Calculated properties

* dissociation of adsorbed SiCH3 into adsorbed CH3 and Si on C-precovered Mo(110) (12.5 C atoms per nm²), 1.12 nm² cell: harmonic transition-state theory on r2SCAN+rVV10//rev-vdW-DF2 (remark: the same calculation in rev-vdW-DF2 missed its lab check on clean surfaces' barriers; the surface itself rearranges; the layer rearranges into a lower form than its reference; an adsorbed state may be short-lived; the layer has a lower arrangement that the search missed; the barrier may be too high, as the path starts above the reactants' lowest state; counts from the reactant's rearranged layer; the top may be too high, as its layer is in a higher form than the reactant's; may include a further rebuilding of the surface; the barrier may be too low, as DFT didn't follow the whole path) log10 of the backward rate constant in site⁻¹ s⁻¹ at 300 °C and unit coverages -8.1
* SiBr3I* → SiBr3* + I* on the Si-terminated tetragonal MoSi2(112) surface: harmonic transition-state theory on r2SCAN+rVV10//rev-vdW-DF2 (remark: the same calculation in rev-vdW-DF2 missed its lab check on barriers) log10 of the backward rate constant in site⁻¹ s⁻¹ at 300 °C and unit coverages -4.8, log10 of the reactive sticking probability at 300 °C -1.2
* dissociation of adsorbed TaCl3 into TaCl2* and Cl* on Si-terminated TaSi2(10-12): harmonic transition-state theory on rev-vdW-DF2 (remark: this method missed its lab check on barriers; the saddle is mainly another motion than the bond's breaking) log10 of the backward rate constant in site⁻¹ s⁻¹ at 300 °C and unit coverages 8.4, log10 of the reactive sticking probability at 300 °C 0.0
* surface reaction CH3CH2OH(ads) → CH3CH2O(ads) + H(ads) on Ru(0001) precovered with 1.9 ethylcyclopentadienyl groups per nm², 1.59 nm² cell: harmonic transition-state theory on RPBE//rev-vdW-DF2 log10 of the backward rate constant in site⁻¹ s⁻¹ at 300 °C and unit coverages 2.5